Compound & Space group & Case & Method & Remark & Result \\
\hline
Al₂GaPSb₂(100) surface & #44 & t_film = 4.2 Å & N12-SX & - & calculated band gap 2.26 eV \\
cubic PdRb₂I₆(111) surface & - & t_film = 6.4 Å & HSEsol & - & ionization potential 6.17 eV \\
ordered InP₀.₇₅Sb₀.₂₅ & #38 & substitutional Te impurity at the Sb site, 1 of 4 replaced & HSE06 hybrid DFT & doubtful: it includes the strain energy of another functional's geometry & substitution energy 0.35 eV \\
RhPd2In6 & P-3m1 & (11-20) surface, 4.5 Å film & HSE06 hybrid DFT & doubtful: it includes the strain energy of another functional's geometry & surface energy 0.90 J/m2 \\
RuMnNbTi(110) surface & #99 & t_film = 6.4 Å & r2SCAN meta-GGA & doubtful & work function 4.39 eV \\
Ag₃PtMg₂O₆ & - & (010)-oriented film, ~14 Å thick ({11-20} of the parent hexagonal lattice), outermost Mg replaced by Ba & HSE06 hybrid DFT & - & work function 3.13 eV \\
In₂S(101̄0) surface & #157 & t_film = 11.4 Å & HSE06 hybrid DFT & doubtful: it includes the strain energy of another functional's geometry & surface energy 0.21 J/m2 \\
BiSrAs & #63 & neutral Sr monovacancy, relative to the pure elements, supercell of 30 atoms & HSE06 hybrid DFT & doubtful: it includes the strain energy of another functional's geometry & formation energy 3.62 eV \\